Relaxed structures from a DFT study of an extra Cl atom in amorphous Ru50Ta50

They can include metastable forms, forms that only their symmetry keeps from distorting, and reference structures, such as a clean host or a free molecule. Many lattices were held, and may come from another functional. Learned potentials proposed many of the starting structures, and made any amorphous part.

A cell of the glass with one added Cl atom (1 Cl, 50 Ru and 50 Ta atoms), relaxed in r2SCAN:
101
Lattice="11.7586 0.2087 -0.0592 0.2053 11.7459 -0.09 -0.057 -0.0901 11.7183" pbc="T T T"
Ta 6.231 9.333 -0.055
Ta 3.034 8.186 -0.014
Ta 8.77 11.034 -0.005
Cl 9.435 1.547 0.145
Ru 1.815 1.865 0.064
Ta 2.675 4.746 0.246
Ru 4.214 0.461 0.536
Ta 6.278 2.082 0.929
Ru 11.354 0.477 0.98
Ru 10.501 4.321 1.088
Ta 6.899 6.828 1.158
Ta 11.137 9.57 1.205
Ru 10.04 6.889 1.382
Ru 4.105 9.952 1.561
Ru 5.103 4.602 1.732
Ta 0.901 6.396 1.724
Ru 6.786 11.179 1.659
Ta 8.068 4.452 1.934
Ta 3.545 2.523 2.032
Ta 0.615 2.737 2.144
Ta 8.458 8.935 2.108
Ru 2.113 0.149 2.216
Ru 1.649 9.009 2.387
Ta 3.832 6.963 2.502
Ta 9.74 2.1 2.625
Ru 9.494 11.087 2.708
Ru 2.372 4.546 3.037
Ru 7.408 1.475 3.208
Ta 5.778 9.046 3.181
Ta 0.238 11.259 3.37
Ta 4.83 0.451 3.602
Ta 10.777 5.072 3.594
Ru 11.206 8.012 3.569
Ru 8.786 6.691 3.708
Ta 5.818 3.298 3.758
Ta 6.281 6.211 4.037
Ta 3.091 10.121 4.177
Ru 7.456 10.842 4.284
Ta 1.969 1.589 4.357
Ru 8.537 3.777 4.49
Ta 1.591 6.611 4.537
Ru 11.103 1.981 4.712
Ru 4.134 5.404 4.723
Ta 9.24 8.87 5.082
Ru 10.337 11.111 5.293
Ru 3.806 2.838 5.379
Ru 1.073 4.076 5.384
Ru 6.845 8.234 5.485
Ta 0.749 9.117 5.543
Ta 8.537 1.311 5.604
Ru 5.282 10.336 5.576
Ta 4.075 7.878 5.702
Ru 1.099 11.598 5.952
Ta 8.258 5.736 6.127
Ru 6.018 1.208 6.199
Ta 10.885 6.805 6.225
Ta 10.46 3.806 6.368
Ta 3.407 0.428 6.494
Ta 5.934 3.848 6.683
Ru 7.921 10.619 6.864
Ta 2.899 5.035 7.027
Ru 5.612 6.325 7.091
Ru 1.627 7.421 7.167
Ru 10.67 1.151 7.328
Ta 1.289 2.296 7.401
Ru 3.261 9.863 7.419
Ru 8.348 2.889 7.607
Ta 10.556 9.917 7.685
Ta 8.432 7.926 7.767
Ru 5.9 8.926 7.899
Ru 4.089 2.491 8.046
Ru 0.469 5.083 8.002
Ta 5.726 11.376 8.211
Ru 1.143 11.286 8.426
Ta 8.592 0.419 8.678
Ta 9.698 5.563 8.656
Ta 3.928 7.58 8.733
Ru 7.233 5.022 8.77
Ru 10.875 3.24 8.936
Ru 11.211 7.582 8.925
Ta 6.301 2.296 9.349
Ta 1.459 8.987 9.268
Ta 4.578 4.777 9.375
Ru 7.946 9.804 9.548
Ru 1.935 3.36 9.591
Ta 3.034 0.701 9.666
Ru 2.118 6.196 9.719
Ta 6.619 7.121 9.881
Ta 11.679 1.204 10.11
Ru 4.1 9.97 10.149
Ru 10.989 10.28 10.278
Ta 8.853 3.334 10.453
Ru 6.218 0.175 10.647
Ta 11.715 5.194 10.747
Ta 9.304 8.158 10.9
Ru 4.166 2.842 11.037
Ru 8.765 5.693 11.111
Ru 6.532 4.278 11.27
Ru 4.645 6.368 11.383
Ru 0.422 7.633 11.39
Ta 1.814 10.696 11.575
